DFT results

When O segregated to the Σ11 (113)[1-10] symmetric tilt GB in face-centred cubic Al (1.08 solute atoms per nm²) is calculated with PBEsol (remark: the same calculation in r2SCAN missed its lab check), the most negative segregation energy among the sites, from the most stable site in bulk Al (negative = attractive) is -0.09 eV.